Calculations on the gas-phase dissociative ionization e⁻ + GeH2(NMe2) → GeH(NMe2)⁺ + H + 2 e⁻ with r²SCAN-D4//ωB97X-D3(BJ) (remark: not checked against measurements) yield a thermodynamic threshold (T = 0 K) of 10.00 eV.
With r²SCAN+rVV10, we obtain for methylsilane adsorbed on Si0.5Ge0.5(100)-(2×1), with one Cl on each dimer atom (1.22 nm² cell) (remark: one random arrangement of the alloy) an adsorption-induced dipole moment per cell, positive if its positive end points away from the surface of -0.05 e Å, a zero-point correction to the adsorption energy, ΔE$_{ZPE}$ of 0.02 eV and a molar entropy of adsorption (harmonic) at 250 °C and 1 bar of -117 J/(mol K).
With PBE0-D3(BJ) on r²SCAN+rVV10 geometries, we obtain for the reaction Ta-N + H2O → Ta-OH + H-N of one molecule with one Ta-N bond in amorphous Ta3N5 (at one 1.93 Å bond picked for a low transition state and for a low product, with the attacked Ta bonded to 6 N, and the leaving N to 2 Ta at an angle of 145° to the bond) (remark: barely checked against measurements; a learned potential made the glass; other bonds change too; probably about 0.2 eV too low, to judge by coupled cluster on molecules; the search is unsure in glasses with a metal; next to no barrier is left with zero-point energy; the attacked bond doesn't fully break) a reaction barrier measured from the molecule's most stable state beside the bond of 0.12 eV.
With r²SCAN+rVV10, we obtain for a Cl atom (in AlCl2H5HfN3; bonded to Al; accepting 2 H bonds from N) of the adsorbed product of the step Hf-N-H* + AlCl3 → Hf-N-AlCl2* + HCl (earlier: HfCl4 binds at N-H and loses Cl as HCl, then NH3 replaces the grafted group's Cl with NH2, releasing HCl (three times)) on β-Si$_3$N$_4$ (0001) with surface densities of 6.0 nm⁻² for NH$_2$ and 6.0 nm⁻² for NH (coverage 0.67 × 10¹⁴ cm⁻²) (remark: the product may have lower forms) a chlorine–aluminum bond length of 2.20 angstrom, a closest H···acceptor contact distance in hydrogen bonds received from N–H groups of 2.46 angstrom and a perpendicular height above the outermost heavy atom of the adsorbate-free substrate of 2.7 angstrom.
With harmonic transition-state theory on rev-vdW-DF2, we obtain for Mo(HCl)(NH$_2$)Cl$_2$* → Mo(NH$_2$)Cl$_2$* + HCl* on the Mo/N-terminated β-Mo$_2$N(001) surface (remark: this method missed its lab check on barriers; the barrier may be far too high, as the path may not begin at the reactant's lowest pose; further bonds break past the saddle) a log10(k$_f$/s⁻¹) at 200 °C of 6.5, a log10(k$_f$/s⁻¹) at 300 °C of 7.6, a log10(k$_f$/s⁻¹) at 400 °C of 8.3 and a log10 of the reverse reaction rate per site in s⁻¹ at unit coverages and 300 °C of 7.6.
Calculations on the reaction Ga(NCO)$_2$(g) + e⁻ → Ga(NCO)(g) + NCO⁺(g) + 2e⁻ with B2GP-PLYP-D3(BJ)//ωB97X-D3(BJ) (remark: not checked against measurements) yield a thermodynamic threshold (T = 0 K) of 13.89 eV.
With r²SCAN-D4//ωB97X-D3(BJ), we obtain for the gas-phase ion-pair formation e⁻ + AlCl2(OMe) → AlCl(OMe)⁺ + Cl⁻ + e⁻ (remark: not checked against measurements) a thermodynamic threshold (T = 0 K) of 8.83 eV.
Calculations on the complex formed by interstitial hydrogen and nitrogen on the oxygen site in monoclinic HfO$_2$ (space group P2$_1$/c) (oxygen site having 3 hafnium neighbours, mean distance 2.08 Å, excess of spin-up over spin-down worth 1 μB at charge +1 and 0 μB at charge 0) with DD-r²SCAN + one-dimensional multiphonon theory with HSE06 coupling (remark: one charge is never the lowest (negative U); the host also self-traps holes; from an extrapolated curve; other routes probably dominate; such values missed their lab check badly, and real capture can be far faster) yield a direct multiphonon hole capture cross-section at 300 K, charge state 0 of 1e-17 cm².